First-principles data

[r2SCAN with semicore states] amorphous In-Ga oxide (In:Ga = 1:1), O atom (bonded to 3 In and 1 Ga at 1.86 to 2.29 Å), defect-free, quenched sample 8 (remark: such values missed their lab check; a learned potential made the glass): nuclear quadrupole coupling constant C_Q of ¹⁷O = -2.00 MHz
[PBEsol (partly with r2SCAN force constants) + T-matrix] diamond-cubic Ge, substitutional Ru, charge state q = 0 (remark: not checked against measurements; from a small supercell, whose images affect the defect strongly; the host's gap nearly or wholly closes in this functional; sensitive to a small gap between the defect's levels): lowest frequency of resonant phonon scattering, identified from phase shifts, sharp or broad = 2.0 THz
[PBEsol ΔSCF on r2SCAN geometries] amorphous Al2O3 between Ru(0001) electrodes, Ru atom (bonded to 9 Ru at 2.56 to 2.73 Å and 1 Al at 2.60 Å; in the electrode's outer plane) in a stack (remark: atoms' shifts narrowly missed their lab check; one small model of the interface; the stack has a lower, rebuilt form): Ru 3d chemical shift with respect to RuO4 vapour (solid's binding energy from the Fermi level, vapour's from the vacuum level) = -15.03 eV, Ru 3d chemical shift from the mean binding energy in the electrode interior = -0.45 eV, ΔE_B(Ru 3d, initial state) relative to the electrode interior mean = -0.41 eV, final-state (screening) contribution to the Ru 3d binding-energy shift, referenced to the electrode-interior average = -0.04 eV
[TASK on r2SCAN geometries] In2O3 (Ia-3) with Re on 3.12% of the In sites (9.5×10²⁰ cm⁻³), periodic array of neutral dopants, site beside 6 O, at the undoped r2SCAN lattice, site symmetry -3, no spin-orbit coupling (remark: not checked against measurements): rms electron–defect scattering matrix element of the dopant multiplied by supercell volume Ω, for q = 0.62 Å⁻¹ at 1.21 eV from the conduction band edge = 25 eV Å³